NaGeBO4 in I-4 by HSE06 => atomic volume 11.5 Å³/atom
Pt$_2$Mg$_9$Sr in I4$_1$/amd, No. 141 by PBEsol => E$_f$ -0.36 eV atom⁻¹